DFT results

Within r2SCAN on HSE06 geometries, a complex of the O vacancy and a Ga-on-Al substitution (V_O–Ga_Al) in theta-aluminum oxide (charge -1, spin 1/2, on the Al site with 4 O at a mean 1.77 Å and the O site with 3 Al at a mean 1.79 Å, about C1 symmetry, nucleus: O with 4 Al at 1.79 to 2.03 Å, 2.03 Å from the atom with the most spin) is found to have a quadrupole coupling eQVzz/h of ¹⁷O of -1.21 MHz and a net spin on the atom (in its Voronoi cell) of 0.053 electrons.
A complex of a H interstitial and a S-on-O substitution (H_i–S_O) in monoclinic hafnia (charge 0, spin 1/2, on the O site with 3 Hf at a mean 2.08 Å, about C1 symmetry, nucleus: O with 3 Hf at 2.08 to 2.12 Å, 4.16 Å from the atom with the most spin) was studied in r2SCAN on HSE06 geometries (remark: this charge is never the stable one), where its quadrupole coupling eQVzz/h of ¹⁷O equals -1.18 MHz and its net spin on the atom (in its Voronoi cell) equals 0.030 electrons.
Within r2SCAN on HSE06 geometries, a complex of an O interstitial and a Ti-on-Zr substitution (O_i–Ti_Zr) in monoclinic zirconium dioxide (charge +1, spin 1/2, about C1 symmetry, nucleus: O with 1 O at 1.35 Å and 3 Zr at 2.20 to 2.78 Å, part of the defect and with the most spin) (remark: the sign means little, as η is near 1) is found to have a quadrupole coupling eQVzz/h of ¹⁷O of 13.3 MHz.